Calculations on CuTi3Sn2(PO4)6 [No. 1] with r2SCAN+U yield a hole effective mass mh* at 7° from [010] of 22 m₀ and a hole effective mass mh* at 7° to the [10−1] axis of 36 m₀.